Simulation summary

| formula | functional | remark | result |
|---|---|---|---|
| bilayer with PtSTe on top of InSe | r2SCAN+rVV10 with HSE06 band edges | this method failed a lab check: barrier for holes | hole barrier from the lower sheet into the upper -1.446 eV |
| I4/mmm La₂O₂Te(101) deposited on Pnma SrH₂(100) | r2SCAN+rVV10 | - | work of separation 0.58 J/m²; shortest distance across 2.46 Å; interface dipole -1.88 eV |
| Pbcn MgTe2O5(110) on P63/mmc MoSe2(0001) | r2SCAN+rVV10 with HSE06 band edges | - | valence offset (film less substrate) -0.61 eV; conduction offset (film less substrate) 1.26 eV |
| F4̄3m AlAs(110) on Fd3̄m Si(110) | r2SCAN+rVV10 with HSE06 band edges | - | valence offset (film less substrate) -0.55 eV; conduction offset (film less substrate) 0.31 eV |
| Au₂Pb contact to O-terminated diamond(001) | r2SCAN with HSE06 band edges | this method failed its lab check | electron barrier 1.57 eV; hole barrier 3.73 eV |
| P42/n Ag4SiO4(111) on P-3m1 SrMg2N2(10-11) | r2SCAN+rVV10 | - | work of separation 1.49 J/m²; shortest distance across 1.96 Å; interface dipole 2.33 eV |
| TaRh₃ contact to diamond(001) | r²SCAN | - | interface energy 4.35 J/m² |
| P6₃/mmc ZrNi₃(101̄0) deposited on Cmc2₁ Si₂N₂O(010) | r2SCAN+rVV10 | this method failed a lab check: work of separation | work of separation 2.75 J/m² |
| Fm-3m RbI(100) on Cmcm MgTi2O5(110) | r2SCAN+rVV10 | - | work of separation 0.47 J/m²; shortest distance across 2.84 Å; interface dipole -0.49 eV |
| P2₁/c La₂Si₂O₇(011) on Pna2₁ ZnSiN₂(010) | r2SCAN+rVV10 with HSE06 band edges | - | valence offset (film less substrate) -0.59 eV; conduction offset (film less substrate) 1.48 eV |
| Ag(001) coating on V₂O₅(001) | r2SCAN+rVV10 with HSE06 band edges | - | electron barrier 0.53 eV |
| GaAsSb (Sb fraction 0.8125)/InGaAs (In fraction 0.5625) heterojunction, pseudomorphic on InP(001) | HSE06 with spin–orbit coupling | - | electron barrier from the first layer into the second -0.696 eV; hole barrier from the first layer into the second 0.667 eV; computed first layer's gap 0.630 eV; computed second layer's gap 0.601 eV |
| Pa3̄ CuS₂(110) deposited on F4̄3m CdTe(110) | r2SCAN+rVV10 | - | shortest distance across 2.54 Å; interface dipole 0.75 eV |
| Ru(0001) coating on rutile-structured GeO₂(110) | r2SCAN+rVV10 with HSE06 band edges | - | electron barrier 1.17 eV |
| Fm-3m Mg2Sn(111) on R-3m SnSb2Te4(0001) | r2SCAN+rVV10 with HSE06 band edges | - | valence offset (film less substrate) 0.63 eV; conduction offset (film less substrate) 0.45 eV |
| Eu contact to diamond(001) | r2SCAN with HSE06 band edges | this method failed its lab check | electron barrier 4.21 eV; hole barrier 1.08 eV |